DFT-PBEsol gives MgCd2BeSe4 [Pm] a formation energy of -0.7 eV/atom.